According to r2SCAN+U fit to orders, BaFe4O7 (space group P312) has a magnon bandwidth from energy mapping of 134 meV, a Curie–Weiss temperature ΘCW from exchange parameters fitted to magnetic orderings of -1172 K, a magnon speed from a fit to the energies of magnetic configurations of 29.9 km s⁻¹ and a mean-field T_N from exchange constants fitted to magnetic orderings of 1109 K.

At the r2SCAN+rVV10 fit to orders level, K2CrBr4 (space group Cmce) shows a magnon bandwidth from energy mapping of 175 meV and a Curie–Weiss temperature ΘCW from exchange parameters fitted to magnetic orderings of 676 K.

At the r2SCAN+U+rVV10 fit to orders level, VO(OH)2 (space group C2/c) shows a magnon bandwidth from energy mapping of 15 meV, a Curie–Weiss temperature ΘCW from exchange parameters fitted to magnetic orderings of 13 K and a spin-wave stiffness D from energy mapping of 8 meV Å².

According to r2SCAN+U+rVV10 fit to orders, Cs2MnCl5 (space group P4/mmm) has a magnon bandwidth from energy mapping of 23 meV, a Curie–Weiss temperature ΘCW from exchange parameters fitted to magnetic orderings of -182 K and a magnon speed from a fit to the energies of magnetic configurations of 17.9 km s⁻¹.

At the r2SCAN+U+rVV10 fit to orders level, NiInCl3 (space group Pm-3m) shows a magnon bandwidth from energy mapping of 137 meV, a Curie–Weiss temperature ΘCW from exchange parameters fitted to magnetic orderings of -633 K and a magnon speed from a fit to the energies of magnetic configurations of 57.3 km s⁻¹.

According to r2SCAN+U fit to orders, NiRhF6 (space group R-3) has a magnon bandwidth from energy mapping of 50 meV, a Curie–Weiss temperature ΘCW from exchange parameters fitted to magnetic orderings of 63 K and a spin-wave stiffness D from energy mapping of 67 meV Å².

According to r2SCAN+U fit to orders, rhombohedral La2CoMnO6 has a magnon bandwidth from energy mapping of 135 meV, a Curie–Weiss temperature ΘCW from exchange parameters fitted to magnetic orderings of 354 K and a spin-wave stiffness D from energy mapping of 123 meV Å².

According to r2SCAN+rVV10 fit to orders, rhombohedral CrBr3 has a magnon bandwidth from energy mapping of 23 meV, a Curie–Weiss temperature ΘCW from exchange parameters fitted to magnetic orderings of 76 K and a spin-wave stiffness D from energy mapping of 34 meV Å². As measured, it has a Curie-Weiss temperature of 50 K.

According to r2SCAN+rVV10 fit to orders, Sr2CrOsO6 (space group R-3) (transition: Curie) has a magnon bandwidth from energy mapping of 206 meV.

According to r2SCAN+U fit to orders, MnInCl3 (space group Pm-3m) has a magnon bandwidth from energy mapping of 16 meV, a Curie–Weiss temperature ΘCW from exchange parameters fitted to magnetic orderings of -189 K, a magnon speed from a fit to the energies of magnetic configurations of 6.9 km s⁻¹ and a mean-field T_N from exchange constants fitted to magnetic orderings of 153 K.

According to r2SCAN+U+rVV10 fit to orders, KMnCl3 (space group I4/mcm) has a magnon bandwidth from energy mapping of 14 meV, a Curie–Weiss temperature ΘCW from exchange parameters fitted to magnetic orderings of -162 K and a magnon speed from a fit to the energies of magnetic configurations of 6.6 km s⁻¹. As measured, KMnCl3 (phase not stated) has a Curie-Weiss temperature of -74 K (fit between 18 and 300 C, magnetic susceptibility).

At the r2SCAN+U fit to orders level, LiPdCrF6 (space group P-31c) shows a magnon bandwidth from energy mapping of 45 meV, a Curie–Weiss temperature ΘCW from exchange parameters fitted to magnetic orderings of -173 K and a spin-wave stiffness D from energy mapping of 323 meV Å².

At the r2SCAN+U fit to orders level, FeCrF6 (space group P2_1/c) shows a magnon bandwidth from energy mapping of 40 meV, a Curie–Weiss temperature ΘCW from exchange parameters fitted to magnetic orderings of -309 K, a magnon speed from a fit to the energies of magnetic configurations of 9.1 km s⁻¹ and a mean-field T_N from exchange constants fitted to magnetic orderings of 343 K.

At the r2SCAN+U fit to orders level, NiTcO3 (space group R3c) shows a magnon bandwidth from energy mapping of 114 meV, a Curie–Weiss temperature ΘCW from exchange parameters fitted to magnetic orderings of -583 K, a magnon speed from a fit to the energies of magnetic configurations of 28.2 km s⁻¹ and a mean-field T_N from exchange constants fitted to magnetic orderings of 533 K.

At the r2SCAN+rVV10 fit to orders level, zinc-blende MnS shows a magnon bandwidth from energy mapping of 69 meV and a Curie–Weiss temperature ΘCW from exchange parameters fitted to magnetic orderings of -1455 K. Measurements on it find a Curie-Weiss temperature of -982 K (β).